First-principles data

compound & space group & system & method & remark & result \\
\hline
SiO2(101) surface (α-cristobalite) bearing 4.9 OH/nm² as single silanols & - & reaction O-Ge(OEt)3* + Sb(SiMe3)3 → O-Ge(OEt)2(Sb(SiMe3)2)* + SiMe3(OEt) (ligand swap with a co-reactant; following O-H* + Ge(OEt)4 → O-Ge(OEt)3* + EtOH; the grafted Ge is bonded to one O of the surface), 1.63 nm² supercell & r²SCAN+rVV10 & not checked against measurements & activation barrier relative to the adsorbed state 1.27 eV; ETS relative to separated reactants 0.52 eV; activation energy of the reverse reaction starting from the adsorbed products 2.43 eV; overall reaction barrier, maximum energy rise from any state to a subsequent state, including product desorption 1.27 eV \\
amorphous indium zinc oxide with an atomic In:Zn ratio of 1:2 & - & O atom (bonded to 1 In and 3 Zn; 3.71 Å from the defect) at interstitial H (charge -1; as H on metal; nearest metals Zn at 1.7 Å, In at 2.0 Å, Zn at 2.7 Å, In at 2.8 Å and Zn at 2.9 Å) & r²SCAN & not checked against measurements; a learned potential made the glass; usually not the lowest form at this charge; includes a lasting rearrangement of the glass; without the cell's charged background, about 0.2 eV higher per unit of positive charge; with the core hole its sign may differ & initial-state O 1s core-level shift (CLS) from the mean O binding energy in the defect-free film 0.02 eV; initial-state ΔBE(O 1s) vs. the same atom without the defect 0.25 eV \\
polar orthorhombic (Pca21) Hf0.5Zr0.5O2 with Sc on 9.38% of the cation sites and V on 9.38% of the cation sites & - & stress-free, one quasi-random Hf13Zr13Sc3V3O64 cell, single domain, axis 1 the long one and 3 along the polarization as counted from fluorite & GGA-PBEsol & not checked against measurements; uncertain, as one strain is very soft; functionals disagree widely & piezoelectric coefficient d33 -3.3 pm/V \\
INT1 on the aqueous pathway for NH2O⁻ scission of the Si–Si bond of the silicon model cluster SiH(SiH3)F–SiH3 & - & 3 further explicit waters, etchant at 1 mol/L, associative path; at this point: adduct & ωB97M-V/SMD//B3LYP-D4 & - & Wiberg bond order between the central Si and the leaving Si 0.93; IAO net charge q(Si) of the central atom 0.77 e; charge of the departing Si atom in the intrinsic atomic orbital basis 0.33 e; Wiberg bond order of the new Si–O bond 0.47 \\
TiSi2(001) (Strukturbericht C54, clean surface) & - & surface Ti atom (bonded to 8 Si, and to Cl and Si of the adsorbate; level with the adsorbate-free surface's top heavy atom; one of 2 alike) beside intact adsorbed SiCl2, adsorption density 0.64 nm⁻² & r²SCAN+rVV10 & the thin slab distorts; the surface is metastable, as it has a lower form; at best metastable, as a reacted form is lower & shortest Ti-Si bond distance 2.55 angstrom; max. Ti-Si bond distance 3.03 angstrom; interatomic distance of the Ti-Cl bond (substrate to adsorbate) 2.80 angstrom; interatomic distance of the Ti-Si bond (substrate to adsorbate) 2.84 angstrom \\
amorphous gallium zinc oxide with an atomic Ga:Zn ratio of 5:1 & - & Ga atom (bonded to 5 O; 3.62 Å from the defect) at an O vacancy holding one H (charge +1; as H on metal; the missing O was bonded to 3 Ga; nearest metals Ga at 1.6 Å, Ga at 1.9 Å, Ga at 3.0 Å, Ga at 3.2 Å and Ga at 3.6 Å) & r²SCAN & such values missed their lab check; a learned potential made the glass; includes a lasting rearrangement of the glass & C_Q(⁷¹Ga) -13.5 MHz; η (EFG) 0.71 \\
gas-phase reaction MoOCl4 + C6H5OH → Mo(OC6H5)(OH)Cl4 & - & second reactant: a molecular model of a phenolic hydroxyl; surface modeled: an oxidised carbon mask, or a resist & ωB97M-V//ωB97X-D3(BJ) & not checked against measurements & ΔHr(T = 298 K) 34.0 kJ/mol; reaction free energy ΔG at 100 °C and 1 bar 97.2 kJ/mol; reaction free energy ΔG at 200 °C and 1 bar 115.3 kJ/mol; reaction free energy ΔG at 300 °C and 1 bar 133.3 kJ/mol; reaction free energy ΔG at 400 °C and 1 bar 151.2 kJ/mol \\
the gas-phase dissociation LaCl2(NiPr2) → LaCl(NiPr2) + Cl & - & - & PBE0-D3(BJ)//ωB97X-D3(BJ) & not checked against measurements & bond dissociation energy (BDE) at 0 K 5.29 eV \\
N on O's site with added F near the interface of amorphous Al2O3 on amorphous InGaZnO4 & - & 0.2 Å into the amorphous InGaZnO4 from interface 1 & HSE & one site in one model; includes a wider rearrangement of the stack; an unsure charge correction; its depth differs with its charge; not checked against measurements & Eb(F) at constant q = +6 (vs. free F atom, Eb > 0 means bound) 5.23 eV; binding energy of F relative to a free F atom (positive if bound), Fermi level at the VBM of amorphous InGaZnO4 3.72 eV \\
hydroxylated anatase TiO2(001) surface (4.7 terminal OH/nm²) & - & C atom (in C5H9N2, which has no bond to the surface; bonded to H, C and N; one of 2 alike) of reacted 1,3-dimethylimidazol-2-ylidene (turned into C5H9N2 (with H from the slab, with no bond to the surface)), adsorption density 0.78 nm⁻² & PBEsol ΔSCF on r²SCAN+rVV10 geometries & not checked against measurements; the real surface's full reconstruction is left out; other products may be lower & core-level C 1s binding-energy shift (relative to C bonded to H, C and N in gaseous IMe) 1.41 eV \\
aqueous conversion of [Fe(CH2N5)2(H2O)4] (octahedral, quintet, ligand bound by 2 ring N) to [Fe(CH2N5)(CH3N5)(OH)(H2O)3] (octahedral, quintet, ligand bound by 2 ring N, protonated at ring N) & - & balanced by liquid water; ligand, in any protonation state: 5-aminotetrazolate & LC-ωPBE-D3(BJ)/SMD//B3LYP-D4 with no outer waters & not checked against measurements & standard ΔG at 25 °C 19.5 kJ/mol \\
CH3OH adsorbed on Ti5Si3(0001) exposing both Si and Ti atoms & - & - & r²SCAN+rVV10//rev-vdW-DF2 & the same calculation in rev-vdW-DF2 missed its lab check on binding energies; run without spin, with rev-vdW-DF2's change with spin added; the program warned about an electronic state & free energy of adsorption with harmonic vibrational contributions at 200 °C and 10 Pa 0.00 eV; free energy of adsorption with harmonic vibrational contributions at 300 °C and 10 Pa 0.24 eV; free energy of adsorption with harmonic vibrational contributions at 400 °C and 10 Pa 0.47 eV \\
PbF2(111) in the β phase & - & reaction Pb* + 2 F* + HCOOH(g) → Pb vacancy + PbF(HCOO)(g) + HF(g) at a top Pb atom (originally bonded to 7 F), 1.35 nm² supercell & ωB97M-V//r²SCAN+rVV10 & r2SCAN+rVV10 missed its lab check on which materials etch; may include a rearrangement of the surface; the vacancy's form may be peculiar to r2SCAN+rVV10 & overall reaction energy per removed atom 2.63 eV \\
TiAlN2 & I41/amd & Bi on Al's site, an ordered alloy & PBEsol on r²SCAN geometries & not checked against measurements & dissolution energy of Bi with elemental bulk Bi and Al as reference states 8.56 eV \\
wurtzite AlN & - & substitutional calcium on the aluminum site paired with substitutional calcium on the aluminum site, charge -1, spin 1/2, about Cs symmetry, nucleus: Al with 4 N at 1.87 to 1.90 Å, 4.5 Å from the atom with the most spin, mean of 2 alike & r²SCAN on HSE06 geometries & the isotropic part lacks core polarization & ²⁷Al isotropic hyperfine coupling constant 3.02 MHz; ²⁷Al dipolar hyperfine coupling b (A∥ = a_iso + 2b) 1.44 MHz \\
4H-CSi & - & substitutional cobalt on the silicon site, 4H polytype, charge +1, on the Si site with 4 C at 1.89 to 1.90 Å, atom: C with 1 Co at 1.88 Å and 3 Si at 1.91 Å, 1.9 Å from the defect & r²SCAN ΔSCF & such values missed their lab check & C 1s binding energy shift with respect to the corresponding site in the pristine bulk 0.77 eV; C 1s core-level shift with respect to the site-averaged pristine bulk value 0.80 eV; C 1s BE shift due to initial-state effects, relative to the same lattice site in the pristine bulk 1.29 eV; screening contribution to the C 1s binding-energy shift with respect to the corresponding site in the pristine crystal -0.52 eV \\
cubic O3Sc2 & - & oxygen monovacancy paired with substitutional aluminum on the scandium site, charge +2, C1 symmetry, atom: the defect's Al, with 5 O as neighbours & PBEsol at r²SCAN's lattice & the structure may be metastable in r2SCAN & Einstein frequency along the stiffest axis (all other atoms fixed) 446 1/cm \\
wurtzite GaN & P63mc & substitutional ruthenium on the gallium site, charge 0, spin 1/2, about Cs symmetry, nucleus: N with 3 Ga at 1.91 to 1.95 Å and 1 Ru at 2.03 Å, 2.03 Å from the atom with the most spin, mean of 2 alike & HSE & - & ¹⁴N A-tensor eigenvalue of smallest magnitude 8.93 MHz; nitrogen-14 hyperfine interaction tensor eigenvalue with the middle absolute value 10.9 MHz; ¹⁴N hyperfine A-tensor eigenvalue with the largest absolute value 22.9 MHz; core-polarization contribution to the ¹⁴N isotropic hyperfine coupling constant -2.88 MHz \\
the reaction Ru(C6H6)(chd)* → Ru(cyclo[CCHCHCHCHCH])(chd)* + H* on Ru(10-15) precovered with 5.9 CO per nm² & - & 1.69 nm² cell, chd: 1,3-cyclohexadiene & RPBE//rev-vdW-DF2 & any barrier to entering the layer is left out & ETS relative to the gas-phase reactant 0.50 eV \\
Mo(110), with half a layer of O in threefold hollows (2×1) & - & C atom (in C6H14N; bonded to 3 H and C; one of 4 alike) of the adsorbed product of the step SiH3(NiPr2) → SiH3* + NiPr2*, coverage 0.89 per nm² & r²SCAN ΔSCF on r²SCAN+rVV10 geometries & not checked against measurements; the product may have lower forms & work-function-corrected C 1s BE shift (adsorbate-free surface Φ added) relative to C bonded to 3 H and C in gas-phase SiH3(NiPr2) -0.96 eV; C 1s core-level shift in the initial-state approximation (referenced to C bonded to 3 H and C in gas-phase SiH3(NiPr2), with the pre-adsorption work function added) 0.82 eV; final-state contribution ΔE_final to the C 1s BE shift from C bonded to 3 H and C in gaseous SiH3(NiPr2) (vacuum-referenced by adding the adsorbate-free surface's work function) -1.78 eV \\
aqueous Si-O scission with HF as the etching species (Si(OH)2F-OSiH3 cluster for SiO2) & - & associative attack at 1 molar etchant, with 4 more water molecules included explicitly & PBE0-D3(BJ)/SMD//B3LYP-D4 & this method missed its lab check & ΔG‡(25 °C, largest rise from reactants or any earlier minimum) 41.3 kJ/mol; log10 of the Eyring rate constant per bond (s⁻¹) at 25 °C and 1 M etchant 5.6 \\
adsorbed SiCl4 → adsorbed SiCl3 + adsorbed Cl on Ni/Si-terminated NiSi(111) bearing 1.9 acac ligands per nm² & - & 1.54 nm² cell, acac: acetylacetonate & r²SCAN+rVV10//rev-vdW-DF2 & the same calculation in rev-vdW-DF2 missed its lab check on clean surfaces' barriers; the barrier may be too low, as DFT didn't follow the whole path & intrinsic activation energy of the surface step, from the adsorbed reactant 0.94 eV; ETS relative to the gas-phase reactant 0.40 eV \\
amorphous Ga-Zn oxide (Ga:Zn = 2:1) & - & O atom (bonded to 2 Ga and 1 Zn at 1.80 to 1.97 Å), defect-free, quenched sample 7 & LAK on r²SCAN geometries & such values missed their lab check; a learned potential made the glass & ¹⁷O quadrupolar coupling constant C_Q 4.52 MHz \\
Si2Ta & P6222 & bound P–vacancy pair, with the vacancy on the Ta site,, P adjacent to 7 Si and 2 Ta, including the cost of creating the vacancy, PH3 as P source with H2 as by-product, elemental reservoir for the removed Ta & r²SCAN+rVV10 on rescaled r²SCAN geometries & not checked against measurements & energy of solution ΔE_sol (ZPE not included) 4.49 eV; ZPE-corrected solution energy (ZPE from r2SCAN) 4.29 eV \\
monoclinic ZrO2 & P21/c & Cl on O's site next to N on O's site, charge -1, spin 1/2, on the O site with 4 Zr at a mean 2.21 Å and the O site with 3 Zr at a mean 2.09 Å, about C1 symmetry, nucleus: Zr with 7 O at 2.06 to 2.30 Å, 5.56 Å from the atom with the most spin & HSE & hardly checked against measurements for such a metal; the orbital term is left out, and may be large; the isotropic part lacks core polarization & ⁹¹Zr dipolar hyperfine term T (A∥ = a_iso + 2T) 0.32 MHz \\
SiH3N(CH3)2 adsorbed on Ru/Si-terminated CsCl-type RuSi(110) precovered with 3.1 PF3 per nm² & - & supercell area of 0.97 nm² & r²SCAN+rVV10//rev-vdW-DF2 & the same calculation in rev-vdW-DF2 missed its lab check on clean surfaces & adsorption energy ΔE_ads (exothermic negative) -1.72 eV \\
Ta & Im-3m & randomly distributed I_Ta substitutional defects, 3.0 defects per 100 lattice sites & GGA-PBEsol & - & r.m.s. atomic displacement √⟨u²⟩ relative to the lattice sites 0.05 angstrom; largest principal lattice strain in any cell vs. the perfect crystal at the same volume (±2 points) 0.3 % \\
ferroelectric LiNbO3 & R3c & vanadium (V, which isn't a vacancy) on Li's site & r²SCAN & this charge state isn't settled & V local moment for q = +3 (PAW sphere) 0.96 μB; V local moment for q = +2 (PAW sphere) 1.74 μB; V local moment for q = +1 (PAW sphere) 2.22 μB \\
perovskite BaZrO3 with 1 Ba for Zr and 1 O vacancy in 8 formula units & - & lowest arrangement found, stress-free, space group P1, pseudocubic axes a ≤ b ≤ c, single domain at 0 K and fixed strain & GGA-PBEsol & the same calculation in r2SCAN+rVV10 missed its lab check; the cell is polar, so this may be a frozen ferroelectric's response & smallest principal component of the static permittivity tensor 33.7; middle eigenvalue of ε_static 43.0; static relative permittivity εr (maximum principal value) 50.2 \\
In diffusion along the coincidence interface of Ir(111) with Ti-terminated TiN(111) & - & matched at 16:13 surface cells, rotated by 13.9°, TiN strained by 0.8% and 0.8% & r²SCAN & this method missed its lab check; an idealized interface; metastable, as the host can rebuild around the defect & Em of the substitutional In–Ir vacancy pair along [-101] 2.55 eV; Em of the substitutional In–Ir vacancy pair along [1-21] 2.55 eV \\
bare Ir(111) slab & - & intact adsorbed MeNH2, adsorption density 0.98 nm⁻² & r²SCAN on r²SCAN+rVV10 geometries & - & surface work function in the presence of the adsorbate 4.43 eV \\
m-HfO2 & - & lithium in an interstitial position paired with substitutional lutetium on the hafnium site, charge 0, atom: O with 1 Li at 1.81 Å, 2 Hf at 2.05 to 2.12 Å and 1 Lu at 2.21 Å, 1.8 Å from the defect & HSE06 ΔSCF on r²SCAN geometries & such values missed their lab check & O 1s binding energy shift with respect to the corresponding site in the pristine bulk -0.05 eV; O 1s core-level shift with respect to the site-averaged pristine bulk value -0.31 eV \\